Computed values

At the r2SCAN+rVV10 level, BaH2(001) with an YPd3(100) overlayer, coincidence cell 2 shows a closest atomic contact across the interface of 1.73 Å and a dipole-induced potential shift at the interface of 3.32 eV.